DFT results

formula & case & functional & remark & intrinsic-atomic-orbital (IAO) charge of As (ground state) [e] \\
\hline
HfO2/GaAs(110) stack & As atom (bonded to 4 Ga at 2.45 to 2.46 Å; 7.0 Å into the GaAs from the interface) in a stack & HSE06 & one small model of the interface & -0.08 \\